compound  symmetry  case  method  remark  result
gas-phase protolysis MoH2(EtCp)2 + CH3OH → MoH2(CH3O)(EtCp) + EtCpH  -  EtCpH: 1-ethylcyclopentadiene  ωB97M-V//ωB97X-D3(BJ)  this method missed its lab check on activation energies; part of the path wasn't followed, so the barrier may be higher  activation enthalpy at 298 K (from separated reactants, singlet path) 164.8 kJ/mol
one Zn atom on suspended single-layer 1H-WSe2 with a vacancy cluster of one W plus three nearest-neighbour Se atoms, cut from the top face  -  where it lands from above, in a periodic sheet of 77 atoms  HSE06+rVV10 on r²SCAN+rVV10 geometries  -  highest filled level relative to the vacuum (on the atom's side) -5.49 eV; lowest empty level relative to the vacuum (on the atom's side) -4.53 eV
short-circuited TiN(111)/Hf0.5Zr0.5O2(001)/TiN(111) capacitor with a polar Pca2_1 film and N-terminated electrodes  -  8 cation planes thick, ordered alloy, rock-salt TiN strained to fit the film, abrupt single-domain model, polarization counted from cubic fluorite  HSE06 band edges on the r²SCAN+rVV10 line-up  this method missed its lab check; an electrode reconstructed  electron barrier (interface that the polarization points away from) 3.17 eV; electron barrier (interface that the polarization points toward) 4.68 eV; hole barrier (interface that the polarization points away from) 2.64 eV; hole barrier (interface that the polarization points toward) 1.13 eV
H loss from adsorbed SiH2Cl2 to give SiHCl2* and H* on the Ni/Si termination of NiSi(111) after preadsorption of 6.9 Cl atoms nm⁻²  -  1.16 nm² cell  harmonic transition-state theory on r²SCAN+rVV10//rev-vdW-DF2  the same calculation in rev-vdW-DF2 missed its lab check on clean surfaces' barriers  log10 of the forward rate constant in s⁻¹ (200 °C) 4.8; log10 of the forward rate constant in s⁻¹ (300 °C) 6.0; log10 of the forward rate constant in s⁻¹ (400 °C) 6.9; log10 of the reaction probability per collision from the gas (300 °C, if the layer doesn't block it) -6.8
α-As2Te3  C2/m  interstitial Ni  HSE  -  distance from the Ni atom to its nearest neighbour, As (charge +1) 2.31 Å; distance from the Ni atom to its nearest neighbour, As (charge 0) 2.27 Å
gaseous Ni(OMe)2  -  name: dimethoxonickel  binary-encounter-Bethe (BEB) theory on G0W0 levels//ωB97X-D3(BJ)  not checked against measurements  total electron-impact ionization cross section at 10 eV 0.0118 Å²; total electron-impact ionization cross section at 12 eV 0.550 Å²; total electron-impact ionization cross section at 15 eV 1.66 Å²; total electron-impact ionization cross section at 20 eV 4.23 Å²; total electron-impact ionization cross section at 30 eV 8.09 Å²; total electron-impact ionization cross section at 50 eV 11.8 Å²
amorphous SiO2 with 4.1 OH/nm²  -  band of the antisymmetric C-H stretch of CH3 bonded to C (2 modes per cell) at the reacting site after the step O-H* + SiMe3(OEt) → O-SiMe2(OEt)* + CH4, 1.5 nm² cell  GGA-PBEsol  one small patch, and a learned potential made the glass; the product may have lower forms  mean length of the stretching bonds 1.103 Å
periclase (magnesium monoxide)  -  palladium substitutional on magnesium, net spin 2 μB at charge 0 and 1 μB at charge -1  r²SCAN + one-dimensional multiphonon theory with HSE06 coupling  from an extrapolated curve; depends on where the coupling is taken; such values missed their lab check badly, and real capture can be far faster  direct multiphonon capture cross-section at 300 K (electron capture at charge 0) 8.7e-16 cm²
Ta2O5 (amorphous)  -  one Ne atom, at one cell's lowest site, centred 2.6 Å from the nearest atom of the undisturbed glass, closest contact Ne to O 2.66 Å  r²SCAN on r²SCAN+rVV10 geometries  not checked against measurements; a learned potential made the glass  solution energy (from the free gas, negative if bound) 0.01 eV
Mg replacing Hf near the interface of an amorphous HfO2 layer on amorphous SiO2  -  0.2 Å into the amorphous SiO2 from interface 2, at a site bonded to 7 O  TASK  one site in one model; includes a wider rearrangement of the stack; involves a charge at which the stack's own anions bond to each other; not converged with the cell's size; the same calculation in HSE06 missed its lab check  effective correlation energy U (charge -1) -0.54 eV
trigonal Ni2Al3  P-3m1  vacancy-mediated antimony diffusion, starting from Sb on Ni's site and a vacancy of Ni, whose lowest pair has Sb moved to Al's site, rich limits set by the pure elements or spontaneous vacancies, ignoring other compounds  PBEsol on r²SCAN geometries  the same calculation in r2SCAN missed its lab check; may not be converged with the cell's size; an upper bound; diffusion in real samples may be far faster  activation energy of diffusion with equilibrium vacancies (Ni-rich) 3.28 eV; activation energy of diffusion with equilibrium vacancies (Al-rich) 1.72 eV
F-43m BP with [S_P] = 2.7×10²¹ cm⁻³ (6.25% of P sites)  -  periodic array of neutral dopants, at the undoped r2SCAN lattice, no spin-orbit coupling  TASK on r²SCAN geometries  not checked against measurements  band velocity relative to the undoped band's (corrected for the array's band folding, at the Fermi surface) 0.98; spectral weight kept by the unfolded band (at the Fermi surface) 94 %; share of the band on S (at the Fermi surface) 7.0 %; share of the band on the replaced atom before doping (at the Fermi surface) 3.9 %
Sb at the Σ13 (510)[001] symmetric tilt grain boundary in bcc Mo  -  one solute atom per 0.76 nm²  r²SCAN  only its sign was checked against measurements  Rice-Wang change in the work of separation per solute atom (negative if embrittling) (solute at its most stable site on either fracture surface) -2.41 eV; change in the work of separation per area (solute at its most stable site on either fracture surface) -0.51 J/m²
gas-phase protolysis MoHCp(CO)3 + N2H4 → MoH(NH2NH)(CO)3 + CpH  -  -  transition-state theory with Eckart tunneling on ωB97M-V//ωB97X-D3(BJ)  this method missed its lab check on rates  log10 of the rate constant in cm³ molecule⁻¹ s⁻¹ (100 °C, high-pressure limit) -35.6; log10 of the rate constant in cm³ molecule⁻¹ s⁻¹ (200 °C, high-pressure limit) -31.2; log10 of the rate constant in cm³ molecule⁻¹ s⁻¹ (300 °C, high-pressure limit) -28.3; log10 of the rate constant in cm³ molecule⁻¹ s⁻¹ (400 °C, high-pressure limit) -26.3
amorphous In-Ga-Zn oxide (In:Ga:Zn = 3:2:1)  -  O atom (bonded to 3 In and 1 Ga; 3.19 Å from the defect) at interstitial H (charge -1; as a hydroxyl; nearest metals Ga at 2.4 Å, In at 2.7 Å, Ga at 2.8 Å, Ga at 3.0 Å and Ga at 3.0 Å)  r²SCAN  such values missed their lab check; a learned potential made the glass; metals trap two of the electrons, and in HSE06 such forms are almost never as stable as charge +1  quadrupole coupling C_Q of ¹⁷O 1.14 MHz; field-gradient asymmetry η 0.88
a-Ga2O3  -  O atom (bonded to 3 Ga; 2.46 Å from the defect) at an O vacancy with one H 2.9 Å away (charge -1; as H on metal; the missing O was bonded to 3 Ga; the metals nearest to the vacant site are Ga at 1.3 Å, Ga at 1.6 Å, Ga at 2.6 Å, Ga at 3.5 Å and Ga at 3.5 Å)  HSE06 on r²SCAN geometries  such values missed their lab check; a learned potential made the glass; metals trap two of the electrons  quadrupole coupling C_Q of ¹⁷O 4.59 MHz
tetragonal (P42/nmc) ZrO2 with Zn on 3.12% of the cation sites and W on 3.12% of the cation sites  -  stress-free, one quasi-random Zr30ZnWO64 cell  HSE06 on r²SCAN+rVV10 geometries  not checked against measurements  highest filled level relative to the polar Pca21 phase's (aligned at the anions) -0.19 eV; lowest empty level relative to the polar Pca21 phase's (aligned at the anions) 0.38 eV
borosilicate glass with four B to 15 Si (modelled as Si30B8O72)  -  reaction B-O + HCl → B-Cl + H-O of one molecule with one B-O bond, at one 1.37 Å bond picked as typical, with the attacked B bonded to 3 O, and the leaving O to 1 B and 1 Si at an angle of 131° to the bond  PBE0-D3(BJ) on r²SCAN+rVV10 geometries  barely checked against measurements; the glass is a bond-switching model; probably about 0.2 eV too low, to judge by coupled cluster on molecules; the highest of 2 saddles  transition-state energy (relative to the free gas and the empty glass) 0.90 eV; activation barrier (from the molecule's lowest state beside the bond) 1.03 eV
reaction TiF4* + H* → TiF3* + HF* on Al-terminated γ-TiAl(110) precovered with 8.8 H per nm²  -  1.37 nm² cell  r²SCAN+rVV10//rev-vdW-DF2  the same calculation in rev-vdW-DF2 missed its lab check on clean surfaces' barriers; the energy of spin polarization is rev-vdW-DF2's; a lower path, on which other bonds change too, may exist; only an estimate, as no saddle converged; the slab's lower magnetic state isn't used  activation barrier from the separately adsorbed reactants 2.48 eV; energy of the transition state less that on the clean surface, both relative to the gas 0.12 eV
near-interface N_O plus F in an a-HfO2/a-In2O3 stack  -  0.6 Å into the amorphous In2O3 from interface 1  TASK  one site in one model; a metastable level in HSE06; the glass itself may hold the carrier; the defect moves or rebonds away from this site; an unsure charge correction; its depth differs with its charge; the same calculation in HSE06 missed its lab check  transition level above valence band of amorphous In2O3 (+4/+3) 1.68 eV
bromellite (beryllium monoxide)  -  interstitial gallium (Ga_i) diffusion, path: the lowest for long-range travel within one plane, charge +1  HSE  a rival form or path lies close; not checked against measurements  migration volume (positive if pressure raises the barrier) 3.0 Å³; slope of the migration barrier with tensile biaxial strain in the (001) plane 74 meV/%; slope of the migration barrier with tensile strain under uniaxial stress along [100] (minimum over orientations) 2 meV/%; slope of the migration barrier with tensile strain under uniaxial stress along [100] (maximum over orientations) 64 meV/%
GaN(0001) with three Cl for every four top Ga atoms and adsorbed HBr  -  coverage 0.95 per nm², intact  r²SCAN+rVV10  the slab has an unscreened polarization field  deformation energy of the surface 0.00 eV; deformation energy of the adsorbate 0.00 eV; interaction energy of the deformed adsorbate and surface -0.20 eV; nonlocal dispersion term of the adsorption energy -0.11 eV; zero-point energy change on adsorption 0.03 eV; highest harmonic wavenumber of the adsorbate 2562 cm-1
interstitial H in amorphous In-Hf-Zn oxide (In:Hf:Zn = 3:1:2)  -  mean over O sites bonded to 4 In  r²SCAN  a learned potential made the glass; not checked against measurements  energy relative to the average O site (charge +1) 0.18 eV
Hf0.5Zr0.5O2:Ti (12.5 cat%) in the monoclinic P21/c phase  -  clamped to the polar phase's (001) plane at -2% biaxial strain, in its own lowest orientation, one quasi-random Hf14Zr14Ti4O64 cell  r²SCAN+rVV10  -  effective coordination number of Ti 6.0; mean bond length of Ti 2.003 Å; effective coordination number of Hf 6.7; mean bond length of Hf 2.108 Å; effective coordination number of Zr 6.6; mean bond length of Zr 2.117 Å
amorphous mixed oxide of indium, gallium and zinc in the atomic proportions 1:2:1  -  Ga atom (with a share of the trapped electrons; neighbours O at 1.90, 1.92 and 1.93 Å; nearest metal Zn at 2.49 Å; 1.69 Å from the defect) at an O vacancy (charge 0; the missing O was bonded to 2 Ga and 1 Zn; nearest metals Zn at 1.6 Å, Ga at 1.7 Å, Ga at 2.3 Å, Ga at 2.8 Å and Zn at 3.7 Å)  HSE06 ΔSCF on r²SCAN geometries  not checked against measurements; a learned potential made the glass  core-level Ga 2p binding-energy shift (relative to its element's mean in the defect-free film) -0.71 eV
BAs (F-43m) with Te on 1.56% of the As sites (5.7×10²⁰ cm⁻³)  -  periodic array of neutral dopants, at the undoped r2SCAN lattice, no spin-orbit coupling  HSE06 on r²SCAN geometries  this method missed its lab check  calculated change in the band gap (undoped host with as many electrons in jellium) -0.019 eV; optical effective mass (undoped host with as many electrons in jellium) 0.323 m_e; unscreened plasma energy (undoped host with as many electrons in jellium) 1.56 eV
dicobalt hexacarbonyl tert-butylacetylene adsorbed on bare rutile TiO2(110)  -  coverage 0.65 per nm², intact  HSE06-D3//r²SCAN+rVV10  not checked against measurements; depends on the slab's thickness  adsorption energy (negative if bound) -1.41 eV
amorphous Ga-Zn oxide (Ga:Zn = 5:1)  -  O atom (neighbours Ga at 1.84 Å (which has 4 O), Ga at 2.01 Å (4 O), Zn at 2.05 Å (5 O), Ga at 2.23 Å (5 O); 2.58 Å from the defect) at an O vacancy (charge +2; the missing O was bonded to 3 Ga; nearest metals Ga at 2.1 Å, Ga at 2.6 Å, Ga at 2.7 Å, Ga at 2.9 Å and Ga at 3.8 Å)  r²SCAN  not checked against measurements; a learned potential made the glass; includes a lasting rearrangement of the glass; without the cell's charged background, about 0.2 eV higher per unit of positive charge; with the core hole its sign may differ  initial-state O 1s binding-energy shift (relative to its element's mean in the defect-free film) 0.36 eV; initial-state O 1s binding-energy shift (relative to the same atom without the defect) 0.89 eV
Se-substituted In2O3 (Ia-3, 2.08% of O atoms replaced, dopant density 9.5×10²⁰ cm⁻³)  -  periodic array of neutral dopants, at the undoped r2SCAN lattice, no spin-orbit coupling  TASK on r²SCAN geometries  not checked against measurements  calculated mean energy of the lowest impurity band in the gap (above the valence band edge) 0.24 eV; calculated bottom of the lowest impurity band in the gap (above the valence band edge) 0.21 eV; calculated top of the lowest impurity band in the gap (above the valence band edge) 0.26 eV; filling of the lowest impurity band in the gap 100 %; share on Se of the lowest impurity band in the gap 26 %; share on Se's neighbors of the lowest impurity band in the gap 8 %
polar orthorhombic ZrO2 (space group Pca2_1) with 6.25% of the cations replaced by Sr and 12.5% by Nb  -  stress-free, one quasi-random Zr26Nb4Sr2O64 cell  r²SCAN  not checked against measurements  lattice constant a 5.307 Å; lattice constant b 5.084 Å; lattice constant c 5.135 Å
fluorinated monoclinic ZrO2(001), with 7.5 bridging F per nm²  -  etch step *ZrF2 + *O + HF(g) + HF(g) → *ZrF2-F + *O-H + HF(g) (HF splitting its H-F bond over ZrF2 and O, with a second HF as the proton's relay), 1.07 nm² cell  RPBE//r²SCAN+rVV10  not checked against measurements; no saddle was found; the barrier from the intact adsorbed state is unknown  overall barrier (largest rise from any state to a later one, desorption included) 0.31 eV
α-Al2O3 (surface orientation (1-102), no adsorbates)  -  ordered monolayer of the sulfonic acid C18H38O3S (R-SO3H → RSO3* + H*, R = octadecyl, H* on a surface anion)  rev-vdW-DF2  not checked against measurements; a small difference, which magnifies errors  reaction energy per added molecule (on going from 2.74 to 4.11 per nm², negative if favourable) -4.9 eV